Computed values

Compound & Space group & System & Theory & Mean ΔE for complete O2 loss [eV per molecule] & Theoretical weight loss on complete O2 release [%] \\
\hline
Mn15O16 & I4_1/amd & species: O2 & r²SCAN+U & 7.71 & 23.7 \\